Computed values

| compound | symmetry | theory | result |
|---|---|---|---|
| Rb2CrBr6 | Fm-3m, No. 225 | DFT-HSE06 | computed E_gap 0.00 eV |
| Mg7Rh | R-3m, No. 166 | DFT-r2SCAN | optical reflectivity R at 450 nm 71 %; optical reflectivity R at 550 nm 71 %; optical reflectivity R at 633 nm 73 %; optical reflectivity R at 650 nm 73 % |
| In3Ga2Sn3 | Immm, No. 71 | DFT-r2SCAN | average partial charge on indium by Bader partitioning 0.14 e; average partial charge on gallium by Bader partitioning -0.09 e; average partial charge on tin by Bader partitioning -0.07 e |
| TaMo | P4/nmm, No. 129 | DFT-r2SCAN | mean imaginary dielectric constant ε₂ due to interband transitions at wavelengths of 800 to 2500 nm 34 |
| SrPt2SnSb | P21/m | DFT-r2SCAN | 5s orbital population per Sb atom (occupied states) 1.7; DOS-weighted average of E − E_F over occupied Sb 5s states -10.12 eV; 5p orbital population per Sb atom (occupied states) 3.6; DOS-weighted average of E − E_F over occupied Sb 5p states -3.91 eV |
| RbNa2MnS4 | I-42m | r2SCAN+rVV10 | V/N 25.6 A^3/atom |
| Ti3Fe2Ni | P4/mmm, No. 123 | DFT-r2SCAN | 3d orbital population per Ti atom (occupied states) 2.9; DOS-weighted average of E − E_F over occupied Ti 3d states -2.25 eV; 3d orbital population per Fe atom (occupied states) 6.9; DOS-weighted average of E − E_F over occupied Fe 3d states -2.02 eV; 3d orbital population per Ni atom (occupied states) 8.8; DOS-weighted average of E − E_F over occupied Ni 3d states -2.61 eV |
| Li2NpTe3 | C2/m | r2SCAN+rVV10 | largest spin magnetic moment in an atom-centered sphere 3.29 μB |